Computed values

GaN(0001), with three F for every four top Ga atoms, reaction Ga* + F* + Hhfac(g) → Ga(hfac)* + HF(g) at a top Ga atom (originally bonded to 3 N and 3 F), 1.40 nm² surface cell / ωB97M-V//r2SCAN+rVV10 (remark: not checked against measurements; the polar slab has an unscreened field) / reaction energy ΔE for taking up the ligand -1.50 eV
amorphous HfO2 with 6.7 F per nm², reaction Hf(hfac)3* + F* + Hhfac(g) → Hf(hfac)4* + HF(g) at a top Hf atom (originally bonded to 5 F and 1 O), 1.19 nm² cell / RPBE//r2SCAN+rVV10 (remark: not checked against measurements; a state may be metastable; crowded by its periodic images; one patch of a glass that a learned potential made; the surface is metastable, as it has a lower form) / reaction energy ΔE for taking up the ligand 3.84 eV
clean (0001)-oriented α-Al$_{2}$O$_{3}$ slab, reaction Al(hfac)* + Hhfac(g) → Al(hfac)2* + H* (on O) at a top Al atom (originally bonded to 3 O), 1.37 nm² surface cell / HSE06-D3(BJ)//r2SCAN+rVV10 (remark: not checked against measurements; crowded by its periodic images) / reaction energy ΔE for taking up the ligand -2.34 eV
fluorinated anatase TiO$_{2}$(101) (10.3 F nm⁻²), reaction Ti(acac)* + F* + Hacac(g) → Ti(acac)2* + HF(g) at a top Ti atom (originally bonded to 4 O and 2 F), 1.16 nm² surface cell / RPBE//r2SCAN+rVV10 (remark: not checked against measurements; crowded by its periodic images) / reaction energy ΔE for taking up the ligand 1.30 eV
LaF3(0001), reaction LaI2* + F* + SiI4(g) → LaI3* + SiFI3(g) at a top La atom (originally bonded to 9 F), 1.33 nm² cell / r2SCAN+rVV10 (remark: not checked against measurements) / reaction energy ΔE for taking up the ligand -0.65 eV
MgF2(110), reaction Mg(acac)* + F* + Sn(acac)2(g) → Mg(acac)2* + SnF(acac)(g) at a top Mg atom (originally bonded to 5 F), 1.58 nm² cell / RPBE//r2SCAN+rVV10 (remark: not checked against measurements; a state may be metastable) / reaction energy ΔE for taking up the ligand 0.77 eV
amorphous AlF3, reaction AlBr2* + F* + HBr(g) → AlBr3* + HF(g) at a top Al atom (originally bonded to 5 F), 1.39 nm² cell / HSE06-D3(BJ)//r2SCAN+rVV10 (remark: not checked against measurements; a state may be metastable; one site of one small amorphous model) / reaction energy ΔE for taking up the ligand 0.94 eV
SnF4(001), reaction Sn(CH3)* + F* + Al(CH3)3(g) → Sn(CH3)2* + AlF(CH3)2(g) at a top Sn atom (originally bonded to 6 F), 1.65 nm² cell / rev-vdW-DF2//r2SCAN+rVV10 (remark: not checked against measurements; a state may be metastable) / reaction energy ΔE for taking up the ligand -0.22 eV
amorphous SiO2 with 4.1 F per nm², reaction Si* + F* + SiCl4(g) → SiCl* + SiFCl3(g) at a top Si atom (originally bonded to 3 O and 1 F), 1.45 nm² cell / RPBE//r2SCAN+rVV10 (remark: not checked against measurements; one patch of a glass that a learned potential made) / reaction energy ΔE for taking up the ligand 0.06 eV
clean NiO(100) slab, reaction Ni* + HCOOH(g) → Ni(HCOO)* + H* (on O) at a top Ni atom (originally bonded to 5 O), 1.38 nm² surface cell / RPBE//r2SCAN+rVV10 (remark: not checked against measurements) / reaction energy ΔE for taking up the ligand -0.56 eV
F-terminated β-Ga$_{2}$O$_{3}$(010) (11.6 F/nm²), reaction Ga* + F* + Si(CH3)3(OCH3)(g) → Ga(OCH3)* + SiF(CH3)3(g) at a top Ga atom (originally bonded to 3 F and 2 O), 1.37 nm² surface cell / rev-vdW-DF2//r2SCAN+rVV10 (remark: not checked against measurements; the surface is metastable, as it has a lower form) / reaction energy ΔE for taking up the ligand -0.73 eV
five-coordinate site of ScF$_{3}$(100), reaction Sc(acac)2* + F* + Sn(acac)2(g) → Sc(acac)3* + SnF(acac)(g) at a top Sc atom (originally bonded to 5 F), 1.62 nm² surface cell / ωB97M-V//r2SCAN+rVV10 (remark: not checked against measurements; a state may be metastable; crowded by its periodic images; includes a rearrangement of the surface) / reaction energy ΔE for taking up the ligand 1.48 eV
β-ZrF$_{4}$ (100) facet, reaction ZrCl* + F* + SiCl4(g) → ZrCl2* + SiFCl3(g) at a top Zr atom (originally bonded to 6 F), 1.54 nm² surface cell / HSE06-D3(BJ)//r2SCAN+rVV10 (remark: not checked against measurements) / reaction energy ΔE for taking up the ligand -0.18 eV
CoCl$_{2}$ (10$\bar{1}$4), reaction Co* + en(g) → Co(en)* (en = ethylenediamine) at a top Co atom (originally bonded to 5 Cl), 1.49 nm² surface cell / r2SCAN+rVV10 (remark: not checked against measurements) / reaction energy ΔE for taking up the ligand -1.95 eV
LiF (100), reaction Li* + CH3CN(g) → Li(CH3CN)* at a top Li atom (originally bonded to 5 F), 1.18 nm² surface cell / ωB97M-V//r2SCAN+rVV10 (remark: not checked against measurements) / reaction energy ΔE for taking up the ligand -0.32 eV
GaF$_{3}$ (01$\bar{1}$2) facet at its site of sixfold coordination, reaction Ga(CH3)2* + F* + Al(CH3)3(g) → Ga(CH3)3* + AlF(CH3)2(g) at a top Ga atom (originally bonded to 6 F), 2.01 nm² surface cell / HSE06-D3(BJ)//r2SCAN+rVV10 (remark: not checked against measurements; a state may be metastable) / reaction energy ΔE for taking up the ligand -0.45 eV